According to r2SCAN, an In atom (bonded to 5 O; 3.67 Å from the defect) at an O vacancy holding one H (charge -1; as H on metal; the missing O was bonded to 2 Ga and 1 Zn; nearest metals Zn at 1.6 Å, Ga at 1.8 Å, Ga at 1.9 Å, Zn at 3.2 Å and In at 3.3 Å) in amorphous InGaZnO4 (a-InGaZnO4) (remark: not checked against measurements; a learned potential made the glass; it may ionize in a larger cell; metals trap two of the electrons, and in HSE06 such forms are almost never as stable as charge +1; without the cell's charged background, about 0.2 eV higher per unit of positive charge; with the core hole its sign may differ) has an initial-state In 1s binding-energy shift (relative to its element's mean in the defect-free film) of -0.38 eV and an initial-state In 1s binding-energy shift (relative to the same atom without the defect) of 0.04 eV.

According to r2SCAN, an In atom (bonded to 5 O and 1 H; to 6 O without the defect; 2.07 Å from the defect) at an O vacancy holding two H (charge +2; as one H on metal and a hydroxyl; the missing O was bonded to 3 In and 1 Zn; nearest metals Zn at 1.8 Å, In at 2.1 Å, In at 2.4 Å, In at 2.4 Å and Ga at 3.8 Å) in amorphous 2:1:1 indium-gallium-zinc oxide (remark: not checked against measurements; a learned potential made the glass; without the cell's charged background, about 0.2 eV higher per unit of positive charge; with the core hole its sign may differ) has an initial-state In 1s binding-energy shift (relative to its element's mean in the defect-free film) of 0.56 eV and an initial-state In 1s binding-energy shift (relative to the same atom without the defect) of 0.60 eV.

At the r2SCAN level, an In atom (bonded to 5 O; to 6 O without the defect; 2.35 Å from the defect) at an O vacancy (charge +2; the missing O was bonded to 2 In and 1 Zn; nearest metals Zn at 2.2 Å, In at 2.3 Å, In at 2.7 Å, Zn at 3.2 Å and In at 3.3 Å) in amorphous 5:1:3 indium-gallium-zinc oxide (remark: not checked against measurements; a learned potential made the glass; without the cell's charged background, about 0.2 eV higher per unit of positive charge; with the core hole its sign may differ) shows an initial-state In 1s binding-energy shift (relative to its element's mean in the defect-free film) of 0.34 eV and an initial-state In 1s binding-energy shift (relative to the same atom without the defect) of 0.58 eV.

According to r2SCAN, an In atom (bonded to 6 O; 2.58 Å from the defect) at interstitial H (charge -1; as a hydroxyl; nearest metals In at 2.5 Å, In at 2.6 Å, In at 2.6 Å, Ga at 2.9 Å and In at 3.0 Å) in amorphous 1:2:1 indium-gallium-zinc oxide (remark: not checked against measurements; a learned potential made the glass; it may ionize in a larger cell; metals trap two of the electrons, and in HSE06 such forms are almost never as stable as charge +1; includes a lasting rearrangement of the glass; without the cell's charged background, about 0.2 eV higher per unit of positive charge; with the core hole its sign may differ) has an initial-state In 1s binding-energy shift (relative to its element's mean in the defect-free film) of -0.27 eV and an initial-state In 1s binding-energy shift (relative to the same atom without the defect) of -0.01 eV.

At the r2SCAN level, an In atom (bonded to 5 O; 2.73 Å from the defect) at interstitial H (charge +1; as a hydroxyl; nearest metals In at 2.5 Å, In at 2.6 Å, In at 2.7 Å, In at 2.7 Å and In at 2.7 Å) in amorphous In2O3 (remark: not checked against measurements; a learned potential made the glass; without the cell's charged background, about 0.2 eV higher per unit of positive charge; with the core hole its sign may differ) shows an initial-state In 1s binding-energy shift (relative to its element's mean in the defect-free film) of 0.02 eV and an initial-state In 1s binding-energy shift (relative to the same atom without the defect) of -0.17 eV.

According to r2SCAN, an In atom (bonded to 6 O; 3.57 Å from the defect) at interstitial H (charge -1; as H on metal; nearest metals Ga at 1.6 Å, Ga at 2.1 Å, Ga at 3.1 Å, In at 3.2 Å and In at 3.2 Å) in amorphous 3:1:1 indium-gallium-zinc oxide (remark: not checked against measurements; a learned potential made the glass; usually not the lowest form at this charge; without the cell's charged background, about 0.2 eV higher per unit of positive charge; with the core hole its sign may differ) has an initial-state In 1s binding-energy shift (relative to its element's mean in the defect-free film) of 0.02 eV and an initial-state In 1s binding-energy shift (relative to the same atom without the defect) of 0.00 eV.

According to r2SCAN, an In atom (bonded to 6 O; 3.74 Å from the defect) at an O vacancy holding two H (charge +2; as one H on metal and a hydroxyl; the missing O was bonded to 2 In, 1 Ga and 1 Zn; nearest metals In at 2.0 Å, In at 2.2 Å, Ga at 2.2 Å, Zn at 2.9 Å and Ga at 3.4 Å) in amorphous 3:1:2 indium-gallium-zinc oxide (remark: not checked against measurements; a learned potential made the glass; without the cell's charged background, about 0.2 eV higher per unit of positive charge; with the core hole its sign may differ) has an initial-state In 1s binding-energy shift (relative to its element's mean in the defect-free film) of 0.16 eV and an initial-state In 1s binding-energy shift (relative to the same atom without the defect) of 0.16 eV.

At the r2SCAN level, an In atom (bonded to 6 O; to 5 O without the defect; 3.83 Å from the defect) at an O vacancy holding one H (charge -1; as H on metal; the missing O was bonded to 3 Ga and 1 Zn; nearest metals Ga at 2.0 Å, Ga at 2.2 Å, Ga at 2.4 Å, Zn at 2.4 Å and Ga at 3.0 Å) in amorphous In-Ga-Zn oxide (In:Ga:Zn = 1:3:2) (remark: not checked against measurements; a learned potential made the glass; it may ionize in a larger cell; metals trap two of the electrons, and in HSE06 such forms are almost never as stable as charge +1; includes a lasting rearrangement of the glass; without the cell's charged background, about 0.2 eV higher per unit of positive charge; with the core hole its sign may differ) shows an initial-state In 1s binding-energy shift (relative to its element's mean in the defect-free film) of 0.41 eV and an initial-state In 1s binding-energy shift (relative to the same atom without the defect) of 0.09 eV.

According to r2SCAN, an In atom (bonded to 5 O; 3.44 Å from the defect) at an O vacancy (charge 0; the missing O was bonded to 4 Zn; nearest metals Zn at 1.7 Å, Zn at 1.9 Å, Zn at 1.9 Å, Zn at 3.0 Å and In at 3.4 Å) in amorphous 1:1:4 indium-gallium-zinc oxide (remark: not checked against measurements; a learned potential made the glass; with the core hole its sign may differ) has an initial-state In 1s binding-energy shift (relative to its element's mean in the defect-free film) of 0.03 eV and an initial-state In 1s binding-energy shift (relative to the same atom without the defect) of -0.03 eV.

According to r2SCAN, an In atom (with a share of the trapped electrons; neighbours O at 2.19, 2.20, 2.25, 2.27 and 2.29 Å; nearest metal In at 3.04 Å; 1.97 Å from the defect) at an O vacancy (charge 0; the missing O was bonded to 3 In; nearest metals In at 1.7 Å, In at 2.0 Å, In at 2.1 Å, In at 3.7 Å and In at 3.7 Å) in a-In-Ga-O (cation ratio In:Ga = 3:1) (remark: not checked against measurements; a learned potential made the glass; the structure isn't a minimum in HSE06; it may ionize in a larger cell; with the core hole its sign may differ) has an initial-state In 1s binding-energy shift (relative to its element's mean in the defect-free film) of 0.38 eV and an initial-state In 1s binding-energy shift (relative to the same atom without the defect) of 0.55 eV.

At the r2SCAN level, an In atom (bonded to 5 O; 3.63 Å from the defect) at an O vacancy holding one H (charge +1; as H on metal; the missing O was bonded to 3 In; nearest metals In at 2.1 Å, In at 2.2 Å, In at 2.3 Å, In at 3.5 Å and In at 3.8 Å) in amorphous 10:1:1 indium-gallium-zinc oxide (remark: not checked against measurements; a learned potential made the glass; without the cell's charged background, about 0.2 eV higher per unit of positive charge; with the core hole its sign may differ) shows an initial-state In 1s binding-energy shift (relative to its element's mean in the defect-free film) of -0.07 eV and an initial-state In 1s binding-energy shift (relative to the same atom without the defect) of 0.07 eV.

According to r2SCAN, an In atom (bonded to 5 O and 1 H; to 6 O without the defect; 2.02 Å from the defect) at an O vacancy holding one H (charge -1; as H on metal; the missing O was bonded to 2 In and 2 Zn; nearest metals In at 2.1 Å, Zn at 2.2 Å, Zn at 2.3 Å, In at 2.4 Å and In at 2.8 Å) in amorphous In-Ga-Zn oxide (In:Ga:Zn = 4:2:3) (remark: not checked against measurements; a learned potential made the glass; it may ionize in a larger cell; metals trap two of the electrons, and in HSE06 such forms are almost never as stable as charge +1; without the cell's charged background, about 0.2 eV higher per unit of positive charge; with the core hole its sign may differ) has an initial-state In 1s binding-energy shift (relative to its element's mean in the defect-free film) of 0.48 eV and an initial-state In 1s binding-energy shift (relative to the same atom without the defect) of 0.34 eV.

According to r2SCAN, an In atom (bonded to 5 O; 3.45 Å from the defect) at an O vacancy holding one H (charge +1; as H on metal; the missing O was bonded to 1 In, 1 Ga and 1 Zn; nearest metals Ga at 1.8 Å, In at 2.0 Å, Zn at 2.8 Å, In at 3.4 Å and Zn at 3.7 Å) in amorphous 5:1:6 indium-gallium-zinc oxide (remark: not checked against measurements; a learned potential made the glass; without the cell's charged background, about 0.2 eV higher per unit of positive charge; with the core hole its sign may differ) has an initial-state In 1s binding-energy shift (relative to its element's mean in the defect-free film) of -0.01 eV and an initial-state In 1s binding-energy shift (relative to the same atom without the defect) of 0.04 eV.

According to r2SCAN, an In atom (bonded to 6 O; 3.78 Å from the defect) at interstitial H (charge +1; as a hydroxyl; nearest metals Zn at 2.3 Å, In at 2.6 Å, In at 2.8 Å, Ga at 2.8 Å and Zn at 3.3 Å) in amorphous 1:1:2 indium-gallium-zinc oxide (remark: not checked against measurements; a learned potential made the glass; without the cell's charged background, about 0.2 eV higher per unit of positive charge; with the core hole its sign may differ) has an initial-state In 1s binding-energy shift (relative to its element's mean in the defect-free film) of 0.30 eV and an initial-state In 1s binding-energy shift (relative to the same atom without the defect) of 0.07 eV.